Computed values

compound & case & theory & remark & C_Q(⁶⁷Zn) [MHz] & electric field gradient asymmetry parameter \\
\hline
low-density amorphous structure of InGaZnO$_4$ at 4.75 grams per cubic centimetre & Zn atom (bonded to 4 O; 2.58 Å from the defect) at interstitial H (charge +1; as a hydroxyl; nearest metals Zn at 2.5 Å, Ga at 2.6 Å, Zn at 2.6 Å, In at 2.6 Å and In at 2.8 Å) & r2SCAN & such values missed their lab check; a learned potential made the glass; the sign means little, as η is near 1 & 14.9 & 0.94 \\